P substituting for Co at the coincidence interface of Si-terminated CoSi2(111) with Ru(0001), one solute atom per 0.86 nm², matched at 7:13 surface cells, rotated by 5.2°, Ru strained by 2% and 2%
functional: r2SCAN meta-GGA
remark: this method missed its lab check; an idealized interface, with no sites tried inside the Ru; the conductor would break within itself first
Rice-Wang change in the work of separation per solute atom (negative if embrittling) (solute on the Ru fracture surface): -1.88 eV
change in the work of separation per area (solute on the Ru fracture surface): -0.35 J/m²

B-for-Si substitution at the coincidence interface of TiN(001) on tetragonal MoSi₂(110), Γ = 1/1.06 atoms/nm², 6:12 interface supercell, twisted by 1.7°, TiN lattice strained 2.7% and -3.8%
functional: RPBE
remark: the same calculation in r2SCAN missed its lab check; an idealized interface, with no sites tried inside the TiN
Rice-Wang change in the work of separation per solute atom (negative if embrittling) (solute on the MoSi2 fracture surface): 0.56 eV

O substituting for N at the Σ7 (21-30) twin boundary in WC-type TaN, areal solute density 1/0.90 nm⁻²
functional: RPBE
remark: not checked against measurements; the cut leaves faces that lie above the crystal's plain ones
Rice-Wang change in the work of separation per solute atom (negative if embrittling) (solute left where the cleavage finds it): 0.35 eV

Nb at the Σ7 (0001) twist grain boundary in hcp Ru, one solute atom per 1.33 nm²
functional: RPBE
remark: only its sign in r2SCAN was checked against measurements
Rice-Wang change in the work of separation per solute atom (negative if embrittling) (solute at its most stable site on either fracture surface): -0.09 eV

interstitial H at the coincidence interface of Al-terminated θ-CuAl2(001) with N-terminated WC-type TaN(0001), one solute atom per 1.08 nm², matched at 3:15 surface cells, rotated by 15°, TaN strained by 0.1% and -3.7%
functional: RPBE
remark: the same calculation in r2SCAN missed its lab check; an idealized interface, with no sites tried inside the TaN; the fracture surfaces are metastable; the conductor would break within itself first
Rice-Wang change in the work of separation per solute atom (negative if embrittling) (solute on the TaN fracture surface): -1.03 eV

substitutional Ni on the Sc site at the Al₃Sc(111)/Ti(0001) coincidence interface, A = 0.87 nm² per solute, coincidence lattice of 1:4 surface meshes, azimuthal rotation 0°, Ti strained by -1.6% and -1.6%
functional: RPBE
remark: the same calculation in r2SCAN missed its lab check; an idealized interface, with no sites tried inside the Ti; the conductor would break within itself first
Rice-Wang change in the work of separation per solute atom (negative if embrittling) (solute on the Al3Sc fracture surface): 0.62 eV

substitutional Mg on the Co site at the coincidence-site interface of Si-terminated CoSi₂(111) and N-terminated WC-structured TaN(0001), Γ = 1/0.86 atoms/nm², 7:12 interface supercell, twisted by 10.9°, TaN lattice strained -2.2% and -2.2%
functional: RPBE
remark: the same calculation in r2SCAN missed its lab check; an idealized interface, with no sites tried inside the TaN; may depend strongly on the coverage; a lower structure may exist; the clean interface may be only metastable; the conductor would break within itself first; the fracture surfaces are metastable
Rice-Wang change in the work of separation per solute atom (negative if embrittling) (solute on the CoSi2 fracture surface): 0.67 eV

interstitial Al at the Σ5 (310)[001] symmetric tilt grain boundary in rock-salt TiN, one solute atom per 0.57 nm²
functional: RPBE
remark: not checked against measurements
Rice-Wang change in the work of separation per solute atom (negative if embrittling) (solute at its most stable site on either fracture surface): -1.54 eV

Ir at the Cu/β-Si₃N₄ coincidence phase boundary, (111) plane of Cu against (0001) plane of β-Si₃N₄, Γ = 1/0.50 atoms/nm², 9:1 interface supercell, twisted by 0°, Si₃N₄ lattice strained -0.3% and -0.3%
functional: DFT (PBEsol)
remark: the same calculation in r2SCAN missed its lab check; an idealized interface, with no sites tried inside the Si3N4; the conductor would break within itself first; the fracture surfaces are metastable; includes a transfer of charge that parted faces wouldn't have
Rice-Wang change in the work of separation per solute atom (negative if embrittling) (solute on the Si3N4 fracture surface): 1.43 eV

Ge at the Σ5 (001) twist grain boundary in fcc Rh, one solute atom per 0.72 nm²
functional: r2SCAN meta-GGA
remark: only its sign was checked against measurements
Rice-Wang change in the work of separation per solute atom (negative if embrittling) (solute left where the cleavage finds it): -0.43 eV
change in the work of separation per area (solute left where the cleavage finds it): -0.10 J/m²

interfacial Ag at coincident Ru(0001)/TaN(0001) (WC type, Ta-terminated), Γ = 1/1.01 atoms/nm², 16:13 interface supercell, twisted by 13.9°, TaN lattice strained 2.2% and 2.2%
functional: r2SCAN meta-GGA
remark: this method missed its lab check; an idealized interface, with no sites tried inside the TaN; the host has moments that may be an artifact; the conductor would break within itself first
Rice-Wang change in the work of separation per solute atom (negative if embrittling) (solute on the TaN fracture surface): -1.80 eV
change in the work of separation per area (solute on the TaN fracture surface): -0.28 J/m²

Mg substitution for Si at the (112)[11̄0] symmetric tilt GB in C11b-type MoSi₂, areal solute density 1/0.82 nm⁻²
functional: r2SCAN meta-GGA
remark: not checked against measurements
Rice-Wang change in the work of separation per solute atom (negative if embrittling) (solute at its most stable site on either fracture surface): -0.71 eV
change in the work of separation per area (solute at its most stable site on either fracture surface): -0.14 J/m²
free-surface segregation energy from a substitutional site in bulk MoSi2 (negative if bound) (solute at its most stable site on either fracture surface): -1.21 eV

Sn at the coincidence-site interface formed by Mo(110) and 3C-SiC(111) with Si termination, Γ = 1/0.84 atoms/nm², 6:5 interface supercell, twisted by 19.5°, SiC lattice strained 2.3% and 0.2%
functional: r2SCAN meta-GGA
remark: this method missed its lab check; an idealized interface, with no sites tried inside the SiC
Rice-Wang change in the work of separation per solute atom (negative if embrittling) (solute on the Mo fracture surface): -2.46 eV
change in the work of separation per area (solute on the Mo fracture surface): -0.47 J/m²

Sn at the Σ11 symmetric tilt grain boundary of bcc Mo with boundary plane (113) and tilt axis [11̄0], areal solute density 1/0.99 nm⁻²
functional: r2SCAN meta-GGA
remark: only its sign was checked against measurements
Rice-Wang change in the work of separation per solute atom (negative if embrittling) (solute at its most stable site on either fracture surface): -1.54 eV
change in the work of separation per area (solute at its most stable site on either fracture surface): -0.25 J/m²

As substituting for Si at the coincidence interface of B20 CoSi(001) with Ti(0001), one solute atom per 1.15 nm², matched at 6:15 surface cells, rotated by 0°, Ti strained by 3.4% and -0.5%
functional: DFT (PBEsol)
remark: the same calculation in r2SCAN missed its lab check; an idealized interface, with no sites tried inside the Ti; the partner has distorted; a lower structure may exist; a lower, rearranged form isn't counted; the interface was relaxed in a higher electronic state; the conductor would break within itself first
Rice-Wang change in the work of separation per solute atom (negative if embrittling) (solute on the CoSi fracture surface): -0.58 eV

Cu substituting for Al at the coincidence interface of NiAl(110) with Si-terminated 3C-SiC(111), one solute atom per 1.16 nm², matched at 10:14 surface cells, rotated by 10.9°, SiC strained by 1.4% and -0.6%
functional: DFT (PBEsol)
remark: the same calculation in r2SCAN missed its lab check; an idealized interface, with no sites tried inside the SiC; includes a transfer of charge that parted faces wouldn't have
Rice-Wang change in the work of separation per solute atom (negative if embrittling) (solute on the SiC fracture surface): 1.90 eV

Ru_Co substitution at the CSL Σ5 (310)[001] symmetric tilt boundary in CaF2-structured CoSi₂, areal solute density 1/0.89 nm⁻²
functional: r2SCAN meta-GGA
remark: not checked against measurements; the host has moments that may be an artifact; the fracture surfaces are metastable
Rice-Wang change in the work of separation per solute atom (negative if embrittling) (solute left where the cleavage finds it): 0.13 eV
change in the work of separation per area (solute left where the cleavage finds it): 0.02 J/m²
free-surface segregation energy from a substitutional site in bulk CoSi2 (negative if bound) (solute left where the cleavage finds it): -1.21 eV

Ge substituting for Al at the Σ5 (310)[001] symmetric tilt grain boundary in RhAl with the CsCl structure, areal solute density 1/0.84 nm⁻²
functional: r2SCAN meta-GGA
remark: not checked against measurements
Rice-Wang change in the work of separation per solute atom (negative if embrittling) (solute at its most stable site on either fracture surface): -0.96 eV
change in the work of separation per area (solute at its most stable site on either fracture surface): -0.18 J/m²
free-surface segregation energy from a substitutional site in bulk RhAl (negative if bound) (solute at its most stable site on either fracture surface): -1.70 eV

F at the CSL interface of Mo(110) with two graphene layers, one solute atom per 1.12 nm², matched at 16:22 surface cells, rotated by 6.2°, graphene strained by -0.1% and -2.6%
functional: r2SCAN+rVV10
remark: the same calculation in r2SCAN missed its lab check; an idealized interface, with no sites tried inside the graphene
Rice-Wang change in the work of separation per solute atom (negative if embrittling) (solute on the graphene fracture surface): 1.78 eV
change in the work of separation per area (solute on the graphene fracture surface): 0.26 J/m²

O at the Σ17 (530)[001] symmetric tilt grain boundary in bcc W, one solute atom per 0.88 nm²
functional: r2SCAN meta-GGA
remark: only its sign was checked against measurements
Rice-Wang change in the work of separation per solute atom (negative if embrittling) (solute at its most stable site on either fracture surface): -2.88 eV
change in the work of separation per area (solute at its most stable site on either fracture surface): -0.53 J/m²

Cu substituting for W at the coincidence interface of tetragonal WSi2(110) with Ta-terminated WC-type TaN(0001), one solute atom per 0.71 nm², matched at 4:9 surface cells, rotated by 0.2°, TaN strained by 3.1% and 2.3%
functional: DFT (PBEsol)
remark: the same calculation in r2SCAN missed its lab check; an idealized interface, with no sites tried inside the TaN; the conductor would break within itself first
Rice-Wang change in the work of separation per solute atom (negative if embrittling) (solute on the WSi2 fracture surface): -0.71 eV

substitutional Mn on the Sc site at the Al₃Sc(111)/Ru(0001) coincidence interface, A = 0.87 nm² per solute, coincidence lattice of 3:13 surface meshes, azimuthal rotation 16.1°, Ru strained by 2.7% and 2.7%
functional: RPBE
remark: the same calculation in r2SCAN missed its lab check; an idealized interface, with no sites tried inside the Ru; the conductor would break within itself first
Rice-Wang change in the work of separation per solute atom (negative if embrittling) (solute on the Ru fracture surface): 1.67 eV

Cr at the coincidence interface of Rh(111) with O-terminated α-quartz SiO2(0001), one solute atom per 0.81 nm², matched at 13:4 surface cells, rotated by 13.9°, SiO2 strained by -1.5% and -1.5%
functional: DFT (PBEsol)
remark: the same calculation in r2SCAN missed its lab check; an idealized interface, with no sites tried inside the SiO2; the fracture surfaces are metastable; the bare oxygen-rich face may have a lower form
Rice-Wang change in the work of separation per solute atom (negative if embrittling) (solute on the Rh fracture surface): 1.67 eV

W substituting for Si at the Σ11 (113)[1-10] symmetric tilt grain boundary in fluorite NiSi2, one solute atom per 0.72 nm²
functional: RPBE
remark: not checked against measurements; the cut leaves faces that lie above the crystal's plain ones
Rice-Wang change in the work of separation per solute atom (negative if embrittling) (solute left where the cleavage finds it): 2.13 eV

Si-site P at the commensurate MoSi₂(110)/TaN(0001) heterointerface, with tetragonal MoSi₂ and Ta-terminated TaN of WC type, Γ = 1/0.71 atoms/nm², 4:9 interface supercell, twisted by 0.1°, TaN lattice strained 2.8% and 2.5%
functional: DFT (PBEsol)
remark: the same calculation in r2SCAN missed its lab check; an idealized interface, with no sites tried inside the TaN; the conductor would break within itself first
Rice-Wang change in the work of separation per solute atom (negative if embrittling) (solute on the TaN fracture surface): -0.95 eV

Ni at the Σ17 (410) symmetric tilt grain boundary ([001] tilt axis) in fcc Cu, areal solute density 1/0.79 nm⁻²
functional: r2SCAN meta-GGA
remark: only its sign was checked against measurements
Rice-Wang change in the work of separation per solute atom (negative if embrittling) (solute at its most stable site on either fracture surface): -0.01 eV
change in the work of separation per area (solute at its most stable site on either fracture surface): 0.00 J/m²

Mo segregated at the Σ7 (321)[1̄11] symmetric tilt grain boundary in fcc Ir, areal solute density 1/0.83 nm⁻²
functional: r2SCAN meta-GGA
remark: only its sign was checked against measurements
Rice-Wang change in the work of separation per solute atom (negative if embrittling) (solute at its most stable site on either fracture surface): -0.24 eV
change in the work of separation per area (solute at its most stable site on either fracture surface): -0.05 J/m²

Cl in place of Sc at the metastable CSL interface of Al₃Sc (111) and N-terminated wurtzite (B4) AlN (0001̄), Γ = 1/1.16 atoms/nm², 4:13 interface supercell, twisted by 13.9°, AlN lattice strained 3.2% and 3.2%
functional: RPBE
remark: the same calculation in r2SCAN missed its lab check; an idealized interface, with no sites tried inside the AlN; the clean interface may be only metastable; the conductor would break within itself first; the fracture surfaces are metastable
Rice-Wang change in the work of separation per solute atom (negative if embrittling) (solute on the Al3Sc fracture surface): -1.83 eV